Computed values

* Eu2BN2Cl in R-3m: r2SCAN mass per unit volume 5.31 g/cm³, E_hull (compound itself excluded from the hull) -31 meV/atom, energy of cohesion 5.26 eV/atom, N(E_F) 0.04 per eV per atom
* Sb in Ag at 410 °C and −1.5 GPa: PBEsol energies in the five-frequency model (remark: positive pressure is hydrostatic tension) Q (impurity diffusion) 1.71 eV
* β-GaInO3: HSE06 theoretical smallest valence-to-conduction band separation at the same k-point 3.57 eV [experiment: band gap = 3.3 eV (β-Ga2O3 type, approximate)]
* Be3CaO4 in Ama2: a learned potential, harmonic, on a structure that the potential relaxed and DFT didn't lowest zone-center optical phonon frequency (MLIP, imaginary shown as negative) 85 1/cm, highest Γ-point phonon frequency without LO-TO splitting (machine-learning potential) 1021 1/cm, minimum phonon frequency over cell-doubling q-points with a machine-learned interatomic potential (negative values denote imaginary frequencies) 19 1/cm, MLIP minimum phonon frequency ω_min (negative if imaginary, otherwise 0) 0 1/cm, phonon ω_max (MLIP) 1152 1/cm, first moment of the normalised phonon DOS from a machine-learned potential 545 1/cm
* CHf4S(101) surface in Pnma: r2SCAN electron work function 3.87 eV
* ilmenite-type MgSnO3 in R-3: r2SCAN+rVV10 mass per unit volume 5.67 g/cm³, E_hull (compound itself excluded from the hull) 5 meV/atom, energy of cohesion 5.14 eV/atom
* CsInS2 in C2/c: HSE06 theoretical bandgap 3.51 eV
* B2O9S2 in C2: r2SCAN+D4 E_f -1.76 eV/atom